[rev-vdW-DF2//r2SCAN+rVV10] bare Cu(110), inhibitor layer of (dimethylamino)trimethylsilane (bound by SiMe3(NMe2) → SiC5H14N* + ½ H2), 1.08 nm² cell (remark: r2SCAN+rVV10 missed its lab check on layers' densities and losses): ΔE_rxn per added molecule, 0 → 0.9 nm⁻² = -0.56 eV, ΔE_rxn per added molecule, 0.9 → 1.9 nm⁻² = -0.44 eV, ΔE_rxn per added molecule, 1.9 → 2.8 nm⁻² = 0.86 eV
[r2SCAN+rVV10 on rev-vdW-DF2 geometries] bare Mo(110), ordered monolayer of the sulfonic acid C4H10O3S (R-SO3H → RSO3* + ½ H2, R = butyl) (remark: not checked against measurements; a small difference, which magnifies errors): differential reaction energy per molecule from 3.58 to 4.09 molecules/nm² (negative = favorable) = -3.3 eV, differential reaction energy per molecule from 4.09 to 4.77 molecules/nm² (negative = favorable) = -3.1 eV
[rev-vdW-DF2//r2SCAN+rVV10] dried amorphous SiO2, with strained, exposed Si and 1.4 free OH per nm², inhibitor layer of (dimethylamino)trimethylsilane (bound by SiMe3(NMe2) → SiC3H9* + C2H6N*, opening a bond of the surface), 1.45 nm² cell (remark: r2SCAN+rVV10 missed its lab check on layers' densities and losses; one more molecule would fit; one patch of a glass that a learned potential made; the slab has a lower form): ΔE_rxn per added molecule, 0 → 0.7 nm⁻² = -3.23 eV, ΔE_rxn per added molecule, 0.7 → 1.4 nm⁻² = -1.40 eV
[ωB97M-V//r2SCAN+rVV10] F-terminated amorphous HfO₂ (6.7 F nm⁻²), inhibitor layer of (dimethylamino)trimethylsilane (bound by SiMe3(NMe2) + F* → C2H6N* + SiC3H9F), 1.19 nm² surface unit cell (remark: r2SCAN+rVV10 missed its lab check on layers' densities and losses; another form might fill its gaps; one patch of a glass that a learned potential made; the slab has a lower form; this layer may not form): ΔE_rxn per added molecule, 1.7 → 2.5 nm⁻² = -0.08 eV, ΔE_rxn per added molecule, 2.5 → 3.3 nm⁻² = 0.44 eV
[rev-vdW-DF2] clean (0001) facet of α-phase Al₂O₃, ordered monolayer of the thiol C12H23F3S (R-SH → RS* + H*, R = 12,12,12-trifluorododecyl, H* on a surface anion) (remark: not checked against measurements; a small difference, which magnifies errors; at one density or more, includes a rearrangement of the surface; at one density or more, a surface atom has sunk, which raises the work function, and another form may be as low): differential reaction energy per molecule from 3.41 to 3.83 molecules/nm² (negative = favorable) = -1.7 eV
[RPBE//r2SCAN+rVV10] pristine W(110), inhibitor layer of acetic acid (bound by AcOH → C2H3O2* + ½ H2), 1.48 nm² surface unit cell (remark: r2SCAN+rVV10 missed its lab check on layers' densities and losses): ΔE_rxn per added molecule, 4.7 → 6.1 nm⁻² = -1.18 eV, ΔE_rxn per added molecule, 6.1 → 6.7 nm⁻² = -0.25 eV, ΔE_rxn per added molecule, 6.7 → 7.4 nm⁻² = 1.55 eV, ΔE_rxn per added molecule, 7.4 → 8.1 nm⁻² = 3.40 eV